formula & symmetry & method & result \\
\hline
AgCoY2C & P4/mmm & r2SCAN & avg. Im ε_inter for λ from 800 to 2500 nm 24 \\
Ga4In3AgBa2 & P-4m2 & r2SCAN & worst-axis ρ_0λ 39.5 ×10⁻¹⁶ Ω m² \\
PrBr2Cl & P21/m & r²SCAN+rVV10 & DOS effective mass m_d* of the conduction band 1.2 m₀; effective density of states for electrons at room temperature 3.4e+19 cm^-3; E_CB2 − E_CB1 0.17 eV; hole mass 2.3 m₀; valence band DOS mass 3.0 m₀; VB effective density of states at room temperature 1.3e+20 cm^-3 \\
K2Cu(SO4)Cl2 & Pnma & r2SCAN & DOS effective mass m_d* of the conduction band 11 m₀; effective density of states for electrons at room temperature 9.5e+20 cm^-3; energy offset of the next same-spin conduction band 0.00 eV; energy offset to the CBM of the other spin channel 3.56 eV; hole mass 2.9 m₀; valence band DOS mass 9.1 m₀ \\
Fe2NiBr8 & C2/m & r²SCAN+U+rVV10 & average atomic basin volume of nickel from Bader analysis 11.3 Å3; average atomic basin volume of iron from Bader analysis 12.3 Å3; average atomic basin volume of bromine from Bader analysis 35.6 Å3 \\
KSr2Ta3O10 & P4/mmm & r2SCAN & energy above hull (E_hull) 32 meV atom⁻¹; cohesion energy 6.72 eV per atom; theoretical density 6.51 g/cm3; SOC-corrected formation energy -3.170 eV per atom \\
CsSbS2O8 & P2_12_12_1 & r2SCAN & elastic modulus c11 67.2 GPa; elastic modulus c12 21.1 GPa; elastic modulus c13 15.7 GPa; elastic modulus c22 32.5 GPa; elastic modulus c23 13.5 GPa; elastic modulus c33 23.0 GPa \\
LaCaGe3 & Cmcm & r2SCAN & ε_2^inter(3 eV) 15; ε_2^inter(5 eV) 8.3 \\
Cu2AgCsSe2 & C2/m & r²SCAN+rVV10 & nearest-neighbour Cu–Se distance 2.27 angstrom; nearest-neighbour Ag–Se distance 2.53 angstrom; nearest-neighbour Cs–Se distance 3.58 angstrom \\
Co3Mo4 & P6/mmm & r2SCAN & molybdenum 4d occupation number per atom 5.3; occupied Mo 4d band center relative to the Fermi level -2.75 eV; cobalt 3d occupation number per atom 7.7; occupied Co 3d band center relative to the Fermi level -2.78 eV \\
Al3AuPdNiHf3 & P-6 & r2SCAN & C_abs/V of a small sphere in water (400–700 nm) 14 μm²/μm³; C_abs/V of a small sphere in water (700–1350 nm) 4.3 μm²/μm³ \\
C3H6N4O5 & P21/c & r²SCAN+SOC & valence-band spin splitting 0.00 meV; linear spin-splitting coefficient for holes 0.00 eV Å; conduction-band spin splitting Δ_c 0.00 meV; conduction-band spin-splitting constant α 0.00 eV Å \\
Pa3CeRb4O12 & Im-3m & r2SCAN & ΔE_f -3.2 eV per atom \\
PtLaGe3 & I4mm & r2SCAN & germanium 4s occupation number per atom 1.4; occupied Ge 4s band center relative to the Fermi level -8.80 eV; germanium 4p occupation number per atom 2.7; occupied Ge 4p band center relative to the Fermi level -3.81 eV \\
Sn2GaNb5 & I4/mcm & r2SCAN & DOS at E_F 0.55 per eV per atom \\
Ni3S2 & R32 & r2SCAN & wavelength of the dip in reflectivity 420 nm; R at the reflectance dip 46 % \\